Crystal	Case	Method	Remark	Result
amorphous MoO₃ slab with a surface OH density of 4.1 per nm², modeling the native oxide on molybdenum	reaction O-H* + MoCl5 → O-MoCl4* + HCl at a full inhibitor layer of butanethiol (bound by BuSH + OH* → C4H9S* + H2O; 4.1 per nm²), less one molecule per cell,, surface cell area 1.46 nm², p = 10 Pa	transition-state theory on optB88-vdW//r2SCAN+rVV10	not checked against measurements; from a constrained structure, not a true saddle; one patch of a glass that a learned potential made; the products lie above the transition state; with estimated vibrations	Arrhenius activation energy of the reaction from the adsorbed state (400 °C) 0.47 eV; log10 of the rate constant of the reaction from the adsorbed state in s⁻¹ (400 °C) 10.1; log10 of the reaction probability per collision (400 °C) -0.3
bare W(110) surface	reaction C6H9* + H2 → hexyne + H* at a full inhibitor layer of 3-hexyne (bound by hexyne → C6H9* + ½ H2; 3.4 per nm²), surface cell area 1.48 nm², p = 10 Pa	transition-state theory on r2SCAN+rVV10	this method missed its lab check on layers' densities and losses; a barrierless path may exist; a higher saddle may lie on the way; the saddle may be that of another motion	Arrhenius activation energy of the reaction from the adsorbed state (250 °C) 0.94 eV; log10 of the prefactor of the reaction from the adsorbed state in s⁻¹ (250 °C) 13.1; log10 of the rate constant of the reaction from the adsorbed state in s⁻¹ (250 °C) 4.1; log10 of the reverse rate constant in s⁻¹ (250 °C) -1.9; log10 of the reaction probability per collision (250 °C) -24.3
bare Cu(111)	reaction SiH2I2 → SiH2I* + I* at a full inhibitor layer of aniline (bound by aniline → C6H6N* + ½ H2; 5.4 per nm²), 1.48 nm² cell, gas at 10 Pa	transition-state theory on r2SCAN+rVV10	not checked against measurements; from a constrained structure, not a true saddle; with estimated vibrations	Arrhenius activation energy of the reaction from the adsorbed state (400 °C) 3.33 eV; log10 of the prefactor of the reaction from the adsorbed state in s⁻¹ (400 °C) 14.2; log10 of the rate constant of the reaction from the adsorbed state in s⁻¹ (400 °C) -10.7; log10 of the reaction probability per collision (400 °C) -26.5
a-SiO₂ slab with 4.1 surface OH per nm²	reaction O-H* + MoCl5 → O-MoCl4* + HCl at a full inhibitor layer of trimethoxy(propyl)silane (bound by Si(nPr)(OMe)3 + H* → SiC5H13O2* + CH4O; 2.8 per nm²), less one molecule per cell,, surface cell area 1.45 nm², p = 10 Pa	transition-state theory on rev-vdW-DF2//r2SCAN+rVV10	not checked against measurements; one patch of a glass that a learned potential made; the slab has a lower form; with estimated vibrations	Arrhenius activation energy of the reaction from the adsorbed state (400 °C) 1.06 eV; log10 of the rate constant of the reaction from the adsorbed state in s⁻¹ (400 °C) 5.3; log10 of the reverse rate constant in s⁻¹ (400 °C) 9.4; Arrhenius activation energy of desorption of the gaseous product (400 °C) 0.17 eV; log10 of the rate constant of desorption of the gaseous product in s⁻¹ (400 °C) 13.1; log10 of the reaction probability per collision (400 °C) -5.7
clean TiN(100)	reaction Mo(PhEt)2 → C16H19Mo* + H* (by C-H scission, on the surface's metal atoms; Mo(PhEt)2 = bis(ethylbenzene)molybdenum) at a full inhibitor layer of pyridine (bound by pyridine → C5H4N* + ½ H2; 4.5 per nm²), less one molecule per cell,, surface cell area 1.78 nm², p = 10 Pa	transition-state theory on rev-vdW-DF2//r2SCAN+rVV10	not checked against measurements; an unconfirmed saddle; with estimated vibrations	Arrhenius activation energy of the reaction from the adsorbed state (250 °C) 1.97 eV; log10 of the rate constant of the reaction from the adsorbed state in s⁻¹ (250 °C) -6.2
amorphous Ta2O5 with 4.7 OH per nm²	reaction OH* + BuPO3H2 → O2P(OH)Bu* + H2O (BuPO3H2 = butylphosphonic acid), 1.27 nm² cell, gas at 10 Pa	transition-state theory on HSE06-D3(BJ)//r2SCAN+rVV10	r2SCAN+rVV10 missed its lab check on sticking probabilities; a higher saddle may lie on the way; a lower path may exist; one patch of a glass that a learned potential made; the slab has a lower form; with estimated vibrations	Arrhenius activation energy of the reaction from the adsorbed state (250 °C) 0.15 eV; log10 of the rate constant of the reaction from the adsorbed state in s⁻¹ (250 °C) 12.2; log10 of the reverse rate constant in s⁻¹ (250 °C) 12.3; log10 of the reaction probability per collision (250 °C) 0.0
bare Mo(110) surface	reaction MoCl5 → MoCl4* + Cl* at a full inhibitor layer of diethyl sulfide (bound by Et2S → C2H5S* + C2H5*; 2.6 per nm²), less one molecule per cell,, surface cell area 1.54 nm², p = 10 Pa	transition-state theory on r2SCAN+rVV10	not checked against measurements; an unconfirmed saddle; the inhibitors move aside, over an unknown barrier; the reference layer relaxed to a lower form; with estimated vibrations	Arrhenius activation energy of the reaction from the adsorbed state (400 °C) 0.26 eV; log10 of the prefactor of the reaction from the adsorbed state in s⁻¹ (400 °C) 13.2; log10 of the rate constant of the reaction from the adsorbed state in s⁻¹ (400 °C) 11.3; log10 of the reverse rate constant in s⁻¹ (400 °C) 11.1; log10 of the forward rate per site in s⁻¹, ignoring the reverse reaction (400 °C) 4.1
a-HfO₂ slab with 6.7 surface OH per nm²	reaction O-H* + Hf(NMe2)4 → O-Hf(NMe2)3* + HNMe2 (Hf(NMe2)4 = tetrakis(dimethylamido)hafnium) at a full inhibitor layer of CF3COOH (bound by CF3COOH + OH* → C2O2F3* + H2O; 4.2 per nm²), less one molecule per cell,, surface cell area 1.19 nm², p = 10 Pa	transition-state theory on HSE06-D3(BJ)//r2SCAN+rVV10	not checked against measurements; from a constrained structure, not a true saddle; one patch of a glass that a learned potential made; with estimated vibrations	Arrhenius activation energy of the reaction from the adsorbed state (250 °C) 0.75 eV; log10 of the rate constant of the reaction from the adsorbed state in s⁻¹ (250 °C) 2.7; log10 of the reverse rate constant in s⁻¹ (250 °C) 10.2; log10 of the reaction probability per collision (250 °C) -9.1
amorphous Si3N4 with 4.3 NH2 and 4.3 NH per nm²	reaction N-H* + Ru(tmm)(CO)3 → N-Ru(CO)3(tmm·H)* (Ru(tmm)(CO)3 = tricarbonyl(trimethylenemethane)ruthenium) at a full inhibitor layer of hexafluoroacetylacetone (enol) (bound by Hhfac + NH2* → C5HO2F6* + NH3; 1.7 per nm²), less one molecule per cell,, 1.16 nm² cell, gas at 10 Pa	transition-state theory on HSE06-D3(BJ)//r2SCAN+rVV10	not checked against measurements; its edge-sharing tetrahedra may be unusually reactive; one patch of a glass that a learned potential made; the slab has a lower form; with estimated vibrations	Arrhenius activation energy of the reaction from the adsorbed state (250 °C) 1.17 eV; log10 of the rate constant of the reaction from the adsorbed state in s⁻¹ (250 °C) 1.7; log10 of the reverse rate constant in s⁻¹ (250 °C) 4.4; log10 of the forward rate per site in s⁻¹, ignoring the reverse reaction (250 °C) -4.9
pristine C54-TiSi₂(001)	reaction Ru(tmm)(CO)3 → Ru(CO)3* + tmm* (Ru(tmm)(CO)3 = tricarbonyl(trimethylenemethane)ruthenium) at a full inhibitor layer of butanethiol (bound by BuSH → C4H9S* + H*; 5.1 per nm²), surface cell area 1.57 nm², p = 10 Pa	transition-state theory on rev-vdW-DF2//r2SCAN+rVV10	not checked against measurements; a surface atom is drawn up, over an unknown barrier; from a constrained structure, not a true saddle; its electronic state is in doubt; other bonds change too; the slab has a lower form; with estimated vibrations	Arrhenius activation energy of the reaction from the adsorbed state (250 °C) 3.84 eV; log10 of the rate constant of the reaction from the adsorbed state in s⁻¹ (250 °C) -25.5; log10 of the reaction probability per collision (250 °C) -41.0
bare Ru(0001) surface	reaction Ru(chd)(CO)3 → Ru(chd)(CO)2* + CO* (Ru(chd)(CO)3 = tricarbonyl(1,3-cyclohexadiene)ruthenium) at a full inhibitor layer of butanal (bound by butanal → C4H7O* + ½ H2; 3.8 per nm²), surface cell area 1.57 nm², p = 10 Pa	transition-state theory on r2SCAN+rVV10	not checked against measurements; an unconfirmed saddle; with estimated vibrations	Arrhenius activation energy of the reaction from the adsorbed state (250 °C) 1.09 eV; log10 of the prefactor of the reaction from the adsorbed state in s⁻¹ (250 °C) 10.2; log10 of the rate constant of the reaction from the adsorbed state in s⁻¹ (250 °C) -0.3; log10 of the reaction probability per collision (250 °C) -12.2
a-InGaZnO₄ slab with 6.9 surface OH per nm²	reaction O-H* + Ru(EtCp)2 → O-Ru(EtCp)* + EtCpH (Ru(EtCp)2 = bis(ethylcyclopentadienyl)ruthenium) at a full inhibitor layer of (dimethylamino)trimethylsilane (bound by SiMe3(NMe2) + H* → SiC3H9* + C2H7N; 3.4 per nm²), less one molecule per cell,, surface cell area 1.16 nm², p = 10 Pa	transition-state theory on HSE06-D3(BJ)//r2SCAN+rVV10	not checked against measurements; one patch of a glass that a learned potential made; the slab has a lower form; with estimated vibrations	Arrhenius activation energy of the reaction from the adsorbed state (250 °C) 4.36 eV; log10 of the rate constant of the reaction from the adsorbed state in s⁻¹ (250 °C) -29.4; log10 of the reverse rate constant in s⁻¹ (250 °C) 6.4; log10 of the reaction probability per collision (250 °C) -41.0
amorphous Al2O3 with 7.2 OH per nm²	reaction O-H* + Hf(NMe2)4 → O-Hf(NMe2)3* + HNMe2 (Hf(NMe2)4 = tetrakis(dimethylamido)hafnium) at a full inhibitor layer of acetylacetone (enol) (bound by Hacac + OH* → C5H7O2* + H2O; 3.6 per nm²), 1.11 nm² cell, gas at 10 Pa	transition-state theory on HSE06-D3(BJ)//r2SCAN+rVV10	not checked against measurements; from a constrained structure, not a true saddle; one patch of a glass that a learned potential made; the slab has a lower form; with estimated vibrations	Arrhenius activation energy of the reaction from the adsorbed state (250 °C) 2.06 eV; log10 of the rate constant of the reaction from the adsorbed state in s⁻¹ (250 °C) -6.7; log10 of the reaction probability per collision (250 °C) -23.0